Calculated properties

r2SCAN+rVV10 run on RbY5Te14 [P21/m] finished: mean atomic volume = 32.4 Å³ per atom
r²SCAN run on MnLi31O8SeCl15 [#3] finished: mean atomic volume = 13.5 Å³ per atom
PBEsol run on Ti3Ta2Ir3O [P63/mcm] finished: mean atomic volume = 14.6 Å³ per atom
HSE06+D3 run on chalcopyrite CuBTe2 finished: mean atomic volume = 20.7 Å³ per atom
r²SCAN run on Sc5Zr11HgB30Bi [#156] finished: mean atomic volume = 11.1 Å³ per atom
r2SCAN+rVV10 run on Al3LaTe6 [#130] finished: mean atomic volume = 33.2 Å³ per atom
r²SCAN run on ZnKCsPH [#36] finished: mean atomic volume = 26.4 Å³ per atom
r²SCAN run on TaZrHf2O3NS4 [#1] finished: mean atomic volume = 15.2 Å³ per atom
r²SCAN run on Ti37S40 [P-6m2] finished: mean atomic volume = 15.5 Å³ per atom
r2SCAN+rVV10 run on Cu3KGe4Si3S12 [#218] finished: mean atomic volume = 20.8 Å³ per atom
r2SCAN+rVV10 run on ScSnS2Br [Pnma] finished: mean atomic volume = 25.1 Å³ per atom
r²SCAN run on LiBa2AgTe2F2 [Pccm] finished: mean atomic volume = 24.9 Å³ per atom
r2SCAN+U run on VRhO4 [#12] finished: mean atomic volume = 12.2 Å³ per atom
r²SCAN run on skutterudite Fe4BaSb12 finished: mean atomic volume = 23.3 Å³ per atom
r2SCAN+U run on Mn8Ca6Na2H3Si15BO45 [#1] finished: mean atomic volume = 11.5 Å³ per atom
r²SCAN run on Al2Be3C3 [#8] finished: mean atomic volume = 8.9 Å³ per atom
r²SCAN run on Rh2TlO4 [#227] finished: mean atomic volume = 13.1 Å³ per atom
r2SCAN+rVV10 run on Zn2GeSe4 [I-4] finished: mean atomic volume = 23.4 Å³ per atom
r²SCAN run on Rb3GdSc2O6 [P63/mcm] finished: mean atomic volume = 15.6 Å³ per atom
r2SCANh run on SnSr4NaSe4 [#82] finished: mean atomic volume = 30.9 Å³ per atom
r2SCAN+rVV10 run on Mg2CaTe3 [#194] finished: mean atomic volume = 28.0 Å³ per atom
r²SCAN run on Nb2LaO6 [#12] finished: mean atomic volume = 14.2 Å³ per atom
r²SCAN run on ThMg2S4 [#62] finished: mean atomic volume = 20.6 Å³ per atom
HSE06 run on Ta3La2Rb3O12 [#230] finished: mean atomic volume = 18.8 Å³ per atom